First-principles data

compound; system; method; remark; intensity-weighted harmonic frequency ΣI_iω_i/ΣI_i [1/cm]
(101)-oriented alpha-cristobalite SiO2 with 4.9 Q3 Si-OH surface sites per nm²; band of the antisymmetric C-H stretch of CH3 bonded to Si (6 modes per cell) at the reacting site before the step O-SiMe3* + ZrCp(NMe2)3 → O-Zr(C5H5)(NMe2)2* + SiMe3(NMe2) (earlier: SiMe3(NMe2) binds at O-H and loses NMe2 as HNMe2), cell area 1.6 nm²; DFT-PBEsol; such values missed their lab check in r2SCAN+rVV10; 3036